DD-RSH-CAM run on β-silicon nitride, Rh-for-Si substitution (remark: less sure for a partly filled d or f shell) finished: charge-state transition level (+/0) referenced to the VBM = 1.55 eV, charge-state transition level (+/0) under the CBM = 5.33 eV, charge-state transition level (0/-) referenced to the VBM = 2.48 eV, charge-state transition level (0/-) under the CBM = 4.41 eV, charge-state transition level (-/2-) referenced to the VBM = 3.57 eV, charge-state transition level (-/2-) under the CBM = 3.31 eV
HSE06 + a hydrogenic model with r2SCAN's band mass run on 3C-SiC [F-43m], Co on C's site (remark: less sure for a partly filled d or f shell; this method missed its lab check) finished: charge-state transition level (+/0) referenced to the VBM = 2.19 eV, charge-state transition level (+/0) under the CBM = 0.04 eV